r2SCAN+U+rVV10 shifted to the HSE06 gap run on MnSnGeCl₆ [P3̄1c, No. 163] finished: long-wavelength refractive index = 2.13, electronic part of the relative permittivity (ε_el) = 4.54, n at 589 nm = 2.24, optical birefringence (λ → ∞) = 0.012, birefringence at 589 nm = 0.007, Abbe's number = 14
r²SCAN run on SrRu₂SiP [I4mm, No. 107] finished: C11 = 240 GPa, C12 = 92.1 GPa, C13 = 42.8 GPa, C33 = 76.8 GPa, C44 = 66.4 GPa, C66 = 122 GPa
r²SCAN run on L12-ordered AgAu₃ finished: CIELAB lightness L* = 88, CIE 1976 a* coordinate = 9, b* value = 32, chroma in the CIE L*a*b* colour space = 34
r2SCAN+rVV10 run on Rb₃ScSb₂Te₆ [C2/m, No. 12] finished: valence-band separation E_v1 − E_v2 = 0.32 eV